With PBE0-D3(BJ)/SMD//B3LYP-D4, we obtain for the wet-etch step in which H3PO4 in water breaks the Si-O bond of the SiO2 cluster model Si(OH)3-OSi(OH)2F (3 further explicit waters, etchant at 1 mol/L, associative path) (remark: this method missed its lab check) a Gibbs free energy barrier at 25 °C (largest rise from the reactants or any preceding minimum) of 70.0 kJ mol⁻¹ and a log10 of the Eyring rate constant per bond (s⁻¹) at 25 °C and 1 M etchant of 0.5.
Calculations on the aqueous oxidation of the Si-H bond of SiH(GeH3)2-H (a cluster model of SiGe) by H2O2 with HCl (3 further explicit waters, etchant at 1 mol/L, its parts already together, one-step oxidation) with LC-ωPBE-D3(BJ)/SMD//B3LYP-D4 (remark: this method missed its lab check) yield a Gibbs free energy barrier at 25 °C (largest rise from the reactants or any preceding minimum) of 162.2 kJ mol⁻¹ and a log10(k_Eyring/s⁻¹) per bond at 25 °C with 1 mol/L pre-associated etchant of -15.6.
With LC-ωPBE-D3(BJ)/SMD//B3LYP-D4, we obtain for Si-O bond cleavage in Si(OH)2-O of ring Si(OH)2O(SiH2O)3 by H3PO4 with H3O⁺ in water (SiO2 cluster model) (3 further explicit waters, etchant at 1 mol/L, its parts already together, associative path) (remark: this method missed its lab check) a Gibbs free energy barrier at 25 °C (largest rise from the reactants or any preceding minimum) of 63.4 kJ mol⁻¹ and a log10(k_Eyring/s⁻¹) per bond at 25 °C with 1 mol/L pre-associated etchant of 1.7.
Calculations on the aqueous cleavage of the Si-H bond of SiF3-H by OH⁻ with N(CH3)4⁺ (3 further explicit waters, etchant at 1 mol/L, its parts already together, associative path) with ωB97M-V/C-PCM//B3LYP-D4 (remark: this method missed its lab check; another path, with a much lower barrier, may be taken instead) yield a Gibbs free energy barrier at 25 °C (largest rise from the reactants or any preceding minimum) of 110.2 kJ mol⁻¹ and a log10(k_Eyring/s⁻¹) per bond at 25 °C with 1 mol/L pre-associated etchant of -6.5.
Calculations on the wet-etch step in which H3PO4 in water breaks the Si-O bond of the SiO2 cluster model Si(OSiH3)2(OCH3)-OSiH3 (3 further explicit waters, etchant at 1 mol/L, a second alternative to the lowest path found, associative path) with r2SCAN-D4/SMD//B3LYP-D4 (remark: this method missed its lab check) yield a Gibbs free energy barrier at 25 °C (largest rise from the reactants or any preceding minimum) of 65.6 kJ mol⁻¹.
Calculations on the aqueous cleavage of the Si-Si bond of SiF3-SiH2CH3 (a cluster model of carbon-doped silicon) by HF (3 further explicit waters, etchant at 1 mol/L, associative path) with DLPNO-CCSD(T)/CBS//B3LYP-D4 plus ωB97M-V/SMD solvation (remark: this method missed its lab check) yield a Gibbs free energy barrier at 25 °C (largest rise from the reactants or any preceding minimum) of 140.1 kJ mol⁻¹ and a log10 of the Eyring rate constant per bond (s⁻¹) at 25 °C and 1 M etchant of -11.7.
Calculations on H3PO4-induced Ti–O bond scission in Ti(OSiH3)2(OH)-OSiH3 (a cluster representing titanium silicate) in water (3 further explicit waters, etchant at 1 mol/L, an alternative to the lowest path found, a path on which the metal first binds the new group) with ωB97M-V/C-PCM//B3LYP-D4 (remark: this method missed its lab check; rough, as a constrained structure stands in for a saddle; the metal has fewer neighbors than in many solids, so may react far more easily than its film; the metal may hold too few waters; ωB97M-V's barriers on metals are below measured ones; forms with a further bridge, which can be much lower, were left out) yield a Gibbs free energy barrier at 25 °C (largest rise from the reactants or any preceding minimum) of 58.9 kJ mol⁻¹.
Calculations on the wet-etch step in which aqueous HF2⁻ breaks the In-N bond of the InN cluster model In(OH)2(H2O)-NHIn(OH)2(H2O) (3 further explicit waters, etchant at 1 mol/L, an alternative to the lowest path found, a path on which the metal first binds the new group) with ωB97M-V/C-PCM//B3LYP-D4 (remark: this method missed its lab check; the metal has fewer neighbors than in many solids, so may react far more easily than its film; the metal may hold too few waters; ωB97M-V's barriers on metals are below measured ones; forms with a further bridge, which can be much lower, were left out) yield a Gibbs free energy barrier at 25 °C (largest rise from the reactants or any preceding minimum) of 67.7 kJ mol⁻¹.